β-Ga2O3 [#12], O–H defect pair (O(i)–H(i)), M_tot = 1 μ_B at q = +2, M_tot = 0 μ_B at q = +1
functional: HISS + one-dimensional multiphonon theory with HSE06 coupling
remark: the pair isn't bound at some charges; the host also self-traps holes; other routes probably dominate; the repulsion is overstated; such values missed their lab check badly, and real capture can be far faster
hole trapping cross-section at room temperature, direct multiphonon mechanism, trap charge +1 before capture: 4.7e-22 cm²